{"compound": "bare TiN(100) surface", "system": "(cyclopentadienyl)tris(dimethylamido)zirconium adsorbed, 1.16 nm² cell", "method": "RPBE//r2SCAN+rVV10", "remark": "not checked against measurements; crowded by its periodic images", "molecular adsorption energy (negative if bound) [eV]": 1.44}
{"compound": "a-SiO2 with an OH site density of 4.1 sites/nm²", "system": "Co(CO)3(NO) adsorbed, 1.45 nm² cell", "method": "rev-vdW-DF2//r2SCAN+rVV10", "remark": "not checked against measurements; one patch of a glass that a learned potential made; the slab has a lower form", "molecular adsorption energy (negative if bound) [eV]": -0.58}
{"compound": "a-HfO2 with an OH site density of 6.7 sites/nm²", "system": "ZrCl4 adsorbed on a full inhibitor layer of butanethiol (bound by BuSH + OH* → C4H9S* + H2O; 3.3 per nm²), 1.19 nm² cell", "method": "optB88-vdW//r2SCAN+rVV10", "remark": "not checked against measurements; includes a rearrangement of the surface; one patch of a glass that a learned potential made", "molecular adsorption energy (negative if bound) [eV]": -1.57}
{"compound": "W(110), with half a layer of O in threefold hollows (2×1)", "system": "MoCl5 adsorbed on a full inhibitor layer of (dimethylamino)trimethylsilane (bound by SiMe3(NMe2) → SiC3H9* + C2H6N*; 1.2 per nm²), less one molecule per cell,, 1.70 nm² cell", "method": "optB88-vdW//r2SCAN+rVV10", "remark": "not checked against measurements", "molecular adsorption energy (negative if bound) [eV]": -3.05}
{"compound": "pristine Mo(110)", "system": "H2 adsorbed on a full inhibitor layer of trimethoxy(phenyl)silane (bound by SiPh(OMe)3 → SiC9H13O3* + ½ H2; 1.3 per nm²), 1.54 nm² cell", "method": "RPBE//r2SCAN+rVV10", "remark": "r2SCAN+rVV10 missed its lab check on layers' densities and losses", "molecular adsorption energy (negative if bound) [eV]": -0.03}
{"compound": "pristine Ru(0001)", "system": "tricarbonyl(trimethylenemethane)ruthenium adsorbed on a full inhibitor layer of butylsilane (bound by SiH3(nBu) → SiC4H10* + H2; 6.3 per nm²), 1.57 nm² cell", "method": "r2SCAN+rVV10", "remark": "not checked against measurements; the reference layer relaxed to a lower form", "molecular adsorption energy (negative if bound) [eV]": -0.39}
{"compound": "pristine Cu(111)", "system": "tricarbonyl(trimethylenemethane)ruthenium adsorbed on a full inhibitor layer of (dimethylamino)dimethyl(octyl)silane (bound by SiMe2(nOct)(NMe2) → SiC12H28N* + ½ H2; 1.3 per nm²), 1.48 nm² cell", "method": "rev-vdW-DF2//r2SCAN+rVV10", "remark": "not checked against measurements", "molecular adsorption energy (negative if bound) [eV]": -0.51}
{"compound": "amorphous RuO2 film on Ru(0001) bearing 3.8 OH/nm² (model of the native oxide on Ru)", "system": "MoO2Br2 adsorbed, 1.57 nm² cell", "method": "optB88-vdW//r2SCAN+rVV10", "remark": "not checked against measurements; includes a change of the surface's moments; its electronic state is in doubt; one patch of a glass that a learned potential made; the adsorbed molecule has a nearly broken bond", "molecular adsorption energy (negative if bound) [eV]": -1.98}